Calculated properties

BaTa2O6 (P-31m), +3% biaxial strain in the (11-20) plane, other dimensions held by DFT (PBEsol) -> static dielectric constant 20.7; vs measured: BaTa2O6 (phase not stated): static permittivity 22 (film, sputtered)
rhombohedral ordered In0.25Al0.75P0.5As0.5 (R3m, #160), under 6 GPa pressure by DFT (PBEsol) -> static dielectric constant 11.2
rhombohedral SrCdSSe (R3m, #160) by r2SCAN meta-GGA -> static dielectric constant 18.1
tetragonal Cu2ScAlSe4 (I-42m, #121), biaxially strained by +0.5% in the (001) plane by DFT (PBEsol) (remark: doubtful) -> static dielectric constant 11.3
trigonal Sr2CaO3 (P-3m1, #164) by DFT (PBEsol) -> static dielectric constant 18.3
tetragonal Fr2NaGaCl5F (I4mm, #107) by r2SCAN meta-GGA -> static dielectric constant 9.2
triclinic KCaI2Br (P1, #1), (001)-plane biaxial strain: +3%, cell clamped out of plane by r2SCAN meta-GGA -> static dielectric constant 6.4
Al2STe2 (Imm2) by r2SCAN meta-GGA -> static dielectric constant 8.5
orthorhombic barium stannate (Cmcm, #63) by r2SCAN meta-GGA -> static dielectric constant 13.5; vs measured: BaSnO3 (cubic perovskite, Pm-3m): static permittivity 18
monoclinic ordered Na2Al0.5In0.5I3 (C2/m, #12) by r2SCAN meta-GGA -> static dielectric constant 18.2
monoclinic Ba2BiTaO6 by r2SCAN meta-GGA -> static dielectric constant 106.6
MgZn7O8 (P3m1), +3% biaxial strain in the (0001) plane by DFT (PBEsol) (remark: doubtful) -> static dielectric constant 10.2
rhombohedral KAlSbH (R3m, #160) by r2SCAN meta-GGA -> static dielectric constant 9.1
tetragonal KLi2AsS4 (I-42m, #121) by DFT (PBEsol) -> static dielectric constant 7.7
rhombohedral SbScF6 (R-3, #148) by DFT (PBEsol) -> static dielectric constant 14.8
rhombohedral LiSr2O6I (R-3, #148) by DFT (PBEsol) -> static dielectric constant 15.8
cubic strontium hexafluoroplumbate (Fm-3m, #225) by DFT (PBEsol) -> static dielectric constant 5.1
rhombohedral LuAlB2O6 (R-3, #148) by DFT (PBEsol) -> static dielectric constant 11.4
tetragonal BaPbF4 (P4/mmm, #123) by SG4 -> static dielectric constant 39.7
rhombohedral CsLaSeTe (R3m, #160) by r2SCAN meta-GGA -> static dielectric constant 12.0
triclinic ordered GaAlTe2.5Se0.5 (P1, #1) by DFT (PBEsol) (remark: doubtful) -> static dielectric constant 12.6
monoclinic InGa3Al2P4As2 (Cm, #8) by r2SCAN meta-GGA -> static dielectric constant 11.6
orthorhombic Rb2AuAs (Cmcm, #63), using the Cs2AuAs cell parameters by DFT (PBEsol) (remark: doubtful) -> static dielectric constant 15.3
triclinic Ir4BiSb3P4 (P1, #1) by DFT (PBEsol) (remark: doubtful) -> static dielectric constant 30.3
monoclinic Na2LaBiTeS3 (Pm, #6) by DFT (PBEsol) -> static dielectric constant 24.7
hexagonal NaBrF2 (P63/mmc, #194) by DFT (PBEsol) -> static dielectric constant 6.5
monoclinic ordered CuAlSe0.5S0.5Te (C2, #5), +3% strain applied along the [010] axis by r2SCAN meta-GGA (remark: doubtful) -> static dielectric constant 9.7
NaAgPbSnCl6 (R3) by r2SCAN meta-GGA -> static dielectric constant 20.4
rhombohedral FrBiCl6 (R-3, #148) by SOGGA (remark: doubtful) -> static dielectric constant 7.1
ZnBi2ZrO6 (R3) by DFT (PBEsol) -> static dielectric constant 38.9
orthorhombic Li5NBr2 (Immm, #71), under 8 GPa pressure by r2SCAN meta-GGA -> static dielectric constant 6.3
AgCuAl2Te4 (I-4), +3% biaxial strain in the (100) plane, other dimensions held by r2SCAN meta-GGA (remark: doubtful) -> static dielectric constant 10.5